DFT results

Task: estimate the ωB97X-D3(BJ) result for the transition state of the gas-phase reaction Hf(MeCp)2(CH3)2 + Si(OH)2(OSiH3)2 → Hf(OSi(OH)(OSiH3)2)(MeCp)(CH3)2 + MeCpH (singlet path; second reactant: a molecular model of a geminal silanol; surface modeled: silica; MeCpH: 1-methylcyclopentadiene).
Answer: forming H–C bond length 1.38 Å and Mayer bond order between the bond-forming H and C atoms 0.49

Task: estimate the ωB97X-D3(BJ) result for the reactant complex of the gas-phase reaction Hf(CH3O)(MeCp)2(CH3) + C6H5OH → Hf(OC6H5)(CH3O)(MeCp)(CH3) + MeCpH (singlet; second reactant: a molecular model of a phenolic hydroxyl; surface modeled: an oxidised carbon mask, or a resist; MeCpH: 1-methylcyclopentadiene).
Answer: r(H–C) for the bond made in the reaction 3.05 Å and H–C Mayer BO (bond made in the reaction) 0.00

Q: What does ωB97X-D3(BJ) give for the TS of the protolysis Al(CH3)2Cl(g) + N2H4(g) → Al(NH2NH)(CH3)Cl(g) + CH4(g) (reaction path with 2S+1 = 1)?
A: The forming H–C bond length is 1.42 Å and the Mayer bond order between the bond-forming H and C atoms is 0.45.

Q: What does ωB97X-D3(BJ) give for the transition state of the gas-phase protolysis Ni(CH2CHCH2)Cp + HI → Ni(CH2CHCH2)I + CpH (reaction path with 2S+1 = 1)?
A: The forming H–C bond length is 1.38 Å and the Mayer bond order between the bond-forming H and C atoms is 0.44.